Simulation summary

TiNiIrSn intermetallic (#119)
functional: r²SCAN+rVV10
volume: 15 Å³/atom